crystal	symmetry	system	theory	result
ZrVSi	P4/nmm, No. 129	neutral vacancy on the vanadium sublattice, V-rich chemical potentials	DFT (r2SCAN)	unrelaxed formation energy 3.04 eV; change of net moment 1.3 μB
beta-lithium orthotantalate	C2/c, No. 15	neutral vacancy on the tantalum sublattice, Ta-rich chemical potentials	DFT (r2SCAN)	unrelaxed formation energy 18.66 eV; change of net moment 1 μB
MgCdS2	R3m	neutral S vacancy, site 3a at 0 0 0.88, S-rich	DFT (r2SCAN)	unrelaxed formation energy 3.92 eV; change of net moment 0.0 μB
BaZnPF	P4/nmm	neutral P vacancy, P-rich	DFT (r2SCAN)	unrelaxed formation energy 2.65 eV
Bi₃SbTe₆	R3̄m, No. 166	neutral vacancy on the antimony sublattice, Sb-rich chemical potentials	r2SCAN+rVV10	unrelaxed formation energy 1.96 eV
BiTaO4	P-1	neutral Bi vacancy, site 2i at 0.27 0.12 0.88, Bi-rich	DFT (r2SCAN)	unrelaxed formation energy 8.73 eV; change of net moment 1 μB
FePd₂Se₂	Ibam, No. 72	neutral vacancy on the palladium sublattice, Pd-rich chemical potentials	DFT (r2SCAN)	unrelaxed formation energy 0.39 eV; change of net moment 0.5 μB
Nb₇Co₆	R3̄m, No. 166	neutral vacancy on the cobalt sublattice, Co-rich chemical potentials	DFT (r2SCAN)	unrelaxed formation energy 2.26 eV; change of net moment 0.5 μB